Q: What does r2SCAN (VASP, relaxed) give for H migrating along Zn-Si³⁺-O (Zn substituting for Si⁰) at the Si(110)/SiO2 interface (model H, entry 52, Si-Si bond length 2.31 Å, Si-O-Si bond angle 146°) under +1.0% strain in charge state -1?
A: The form. energy (ref. atom in c-Si and same-charge host) is -2.50 eV and the ΔE of the hop is 1.40 eV.

Task: estimate the r²SCAN result for an atom of sulfur inserted among 3 Ti, 1 Ge and 3 Si neighbours in a void of the amorphous Ti0.50(Si,Ge)0.50 contact film on Si0.5Ge0.5 (sample no. 10, site no. 3).
Answer: dopant-induced volume change 6.19 Å³, energy remaining after the dopant is removed -0.0020 eV and magnitude of the residual volume change ΔV_res after dopant removal 0.32 Å³

Q: What does BEEF-vdW (Quantum ESPRESSO) give for O/Ag(111) at +5% strain?
A: The ΔE_ads(O, θ = 1/4 ML) is -0.348 eV and the change in work function at a coverage of 1/4 monolayer is 0.97 eV.

Q: What does the mean of r2SCAN and BEEF-vdW give for oxygen on Ir(111) at +5% strain?
A: The ΔE_ads(O, θ = 1/4 ML) is -2.14 eV, the differential O adsorption energy from 1/4 to 1/2 ML is -1.46 eV, the ΔE_ads(O, 1/2 → 1 ML) is -1.04 eV, the change in work function at a coverage of 1/4 monolayer is -0.05 eV, the perpendicular stretch frequency ν⊥ of O adatoms at 1/4 ML is 387 1/cm and the swap energy of the two topmost layers of the oxygen-covered surface is 0.00 eV atom⁻¹.

Task: estimate the r2SCAN (VASP, relaxed, force limit: 0.015, k points: 4, spin orbit: False) result for In for Si in plane 1 (site 2, with 1 Ti, 3 Ge and 1 Si as neighbours) at a contact of amorphous Ti0.33(Si,Ge)0.67 on Si0.5Ge0.5, sample 3.
Answer: E_seg (bulk → site) -1.06 eV, electron Schottky barrier shift ΔφBn 0.332 eV and dopant-induced volume change 10.2 Å³

Task: estimate the r2SCAN (VASP, relaxed) result for Sn-doped a-Ti0.50(Si,Ge)0.50/Si0.5Ge0.5 contact sample 13 (dopant on Si site 1, plane 2, coordination: 1 Ge + 3 Si).
Answer: E_seg (bulk → site) 0.0361 eV, electron Schottky barrier shift ΔφBn 0.00847 eV and dopant-induced volume change 7.38 Å³

Q: What does BEEF-vdW (VASP) give for O/Cu(111) at +2% strain?
A: The ΔE_ads(O, θ = 1/4 ML) is -1.47 eV, the differential O adsorption energy from 1/4 to 1/2 ML is -0.219 eV, the ΔE_ads(O, 1/2 → 1 ML) is 1.05 eV, the change in work function at a coverage of 1/4 monolayer is 1.1 eV and the perpendicular stretch frequency ν⊥ of O adatoms at 1/4 ML is 421 1/cm.

Q: What does r2SCAN (VASP, relaxed, spin orbit: False) give for substitutional In on Si site 1 (3 Ti and 3 Si neighbors) in the film of the amorphous Ti0.50Si0.50/Si contact (sample 13)?
A: The E_seg (bulk → site) is -1.15 eV, the electron Schottky barrier shift ΔφBn is 0.0695 eV and the dopant-induced volume change is 5.91 Å³.

Q: What does HSE06 (CP2K, on a learned potential's structure, spin orbit: False) give for Ge hopping along Si³⁺-O-Si⁴⁺ at a Si(111)/SiO2 interface, model A (across 3: Si-O-Si 124°) at -1.0% strain?
A: The formation energy with the atom's chemical potential taken in crystalline Si is 4.46 eV and the ΔE of the hop is 1.17 eV.

Task: estimate the a tunnelling model on r2SCAN (VASP, relaxed) result for the Se_Si impurity at film site 6 in wide sample 3 of the Si/a-Ti0.50Si0.50 interface (local coordination 7 Ti + 2 Si).
Answer: base-10 logarithm of the contact resistivity in Ω·cm² -9.31

Q: What does PET-MAD (a learned potential, unrelaxed) give for the B dopant in a void of the amorphous Ti0.50Si0.50 contact layer on Si (sample 10, site 1, no neighboring atoms)?
A: The E_seg (bulk → site) is 1.60 eV.

Task: estimate the PET-MAD (a learned potential, unrelaxed) result for the sulfur dopant at void site 1, surrounded by 2 Ti and 4 Si atoms, in an amorphous Ti0.50Si0.50 contact layer on silicon (wide sample 3).
Answer: E_seg (bulk → site) 0.277 eV

Q: What does CCSD(T) at the basis limit give for the loss of COF2 from HF2Si–OCF3?
A: The activation energy is 1.354 eV and the energy of reaction (ΔrE) is -0.206 eV.

Task: estimate the the mean of r2SCAN and BEEF-vdW result for oxygen on a monolayer of Re on Ru on Re(0001) at +2% strain.
Answer: ΔE_ads(O, θ = 1/4 ML) -3.67 eV, differential O adsorption energy from 1/4 to 1/2 ML -3.57 eV, ΔE_ads(O, 1/2 → 1 ML) -3.24 eV, change in work function at a coverage of 1/4 monolayer 0.03 eV, perpendicular stretch frequency ν⊥ of O adatoms at 1/4 ML 513 1/cm and swap energy of the two topmost layers of the oxygen-covered surface 0.077 eV atom⁻¹

Task: estimate the r2SCAN (our DFT code, free layers: 2, k points: 12, layers: 4) result for O2 on Pd(111) with 1/4 ML O*.
Answer: Ea for O2 dissociation 0.76 eV, O2 dissociative chemisorption energy -1.17 eV and work function Φ before O2 reaches the surface 5.79 eV

Q: What does r2SCAN (VASP, relaxed) give for Sb migration along O-Si⁴⁺-S (S substituting for O) at the Si(110)/SiO2 interface under +1.5% strain (model E, site 25, Si-O-Si angles 157° and 138°)?
A: The formation energy with the atom's chemical potential taken in crystalline Si is 2.70 eV and the ΔE of the hop is -1.13 eV.

Task: estimate the PET-MAD (a learned potential) result for a Σ5(310) grain boundary in Mo with S in hole 1, in a 2-fold cell.
Answer: segregation energy per point defect -2.66 eV and excess volume ΔV/A 0.505 Å

Task: estimate the r2SCAN (our DFT code, on a learned potential's structure) result for a (11-21) grain boundary in ruthenium with sulfur replacing the host atom at the more open site.
Answer: specific resistance γR 0.8244 fΩ m²

Q: What does PET-MAD (a learned potential) give for a Σ3(111) molybdenum grain boundary modeled in a 2-fold supercell with an interstitial carbon impurity at site 3?
A: The segregation energy per point defect is -0.588 eV, the γGB is 1.52 J/m2 and the excess volume ΔV/A is 0.375 Å.

Task: estimate the HSE06 (our DFT code) result for oxygen on a monolayer of Ir on Ir on Pt(111) at +0.6% strain.
Answer: ΔE_ads(O, θ = 1/4 ML) -1.49 eV and change in work function at a coverage of 1/4 monolayer 0.01 eV

Task: estimate the LDA (CP2K, on a learned potential's structure) result for the 2-fold Cu Σ19(331) GB supercell with S_Cu at the loose site.
Answer: specific resistance γR 0.611 fΩ m²

Q: What does r2SCAN (VASP, relaxed, k points: 3, spin orbit: False) give for Sb_Si at the a-Ti0.50(Si,Ge)0.50/Si0.5Ge0.5 interface (wide sample 6, layer 4, site 1, nearest neighbors: 1 Ge, 3 Si)?
A: The E_seg (bulk → site) is -0.626 eV, the electron Schottky barrier shift ΔφBn is -0.404 eV and the dopant-induced volume change is 11.3 Å³.

Task: estimate the a tunnelling model on HSE06 with spin–orbit coupling result for an amorphous Ti0.62(Si,Ge)0.38 contact to Si0.5Ge0.5 with As substituting for Si in the film (site 5 of sample 1, neighbours: 8 Ti, 1 Ge).
Answer: base-10 logarithm of the contact resistivity in Ω·cm² -8.70

Task: estimate the PET-MAD (a learned potential, unrelaxed) result for S for Ge in the film (site 2, with 3 Ti and 3 Ge as neighbours) at a contact of amorphous Ti0.50Ge0.50 on Ge, sample 2.
Answer: E_seg (bulk → site) -2.58 eV